Computed values

* KPrO2 (#166): DFT-LDA net spin moment 0.50 μB/atom
* HfZrTiVS8 (#10): r2SCAN+rVV10 optical reflectivity at a wavelength of 589 nm 40.89 %, refractive index at a wavelength of 589 nm 3.591, optical extinction coefficient at a wavelength of 589 nm 1.796, refractive index at a wavelength of 193 nm 1.839, optical extinction coefficient at a wavelength of 193 nm 1.591
* LiCa2RuO6 (#87): WC V/N 10.9 Å3/atom
* PtNi3Ge2Si2 (#6): MACE-MPA-0 (machine-learned potential) frequency of the lowest Γ-point optical mode (negative values denote imaginary frequencies) 79.96 1/cm
* PdAgSn6 (#148): hybrid DFT (HSE06) ΔHf -0.02 eV/atom
* Sr2PtNiO6 (R-3), -0.5% biaxial strain in the (11-20) plane: DFT (PBEsol) V/N 11.6 Å3/atom
* Ag8In3 (#12): MACE-MPA-0 (machine-learned potential) frequency of the lowest Γ-point optical mode (negative values denote imaginary frequencies) 40.31 1/cm
* TiIrCuAl5 (#156): rev-vdW-DF2 N(E) within ~0.2 eV of EF 0.391 states/eV per atom
* t-Se, ε_[11-20] = +4.5%, uniaxial: MACE-MPA-0+D3(BJ) (machine-learned potential) ΔE vs. the undeformed cell 2.174 meV atom⁻¹, uniaxial stress (tension positive) 0.530 GPa
* Ni4Pd3 (#139): hybrid DFT (HSE06) N(E) within ~0.2 eV of EF 0.386 states/eV per atom, DOS spin polarization near EF -43.10 %, largest local magnetic moment (spin contribution) 1.051 μB
* CsK2Ag3C6 (#12): HSE12 calculated bandgap energy 3.93 eV
* RuPd3Ir2Si3 (#46): PET-OMat-S (machine-learned potential) highest zone-center phonon frequency of the computed cell 400.0 1/cm, energy difference ΔE with respect to the Amm2 ordered configuration 2.078 meV atom⁻¹